Simulation summary

Calculations on the Fe(CO)3⁻ + H dissociation channel of electron attachment to an isolated FeH(CO)3 molecule with CCSD(T)//ωB97X-D3(BJ) (remark: not checked against measurements; some of this molecule's thresholds have a large triples correction; a ground state's spin is unsure; spin-contaminated) yield a thermochemical threshold at 0 K of 0.97 eV.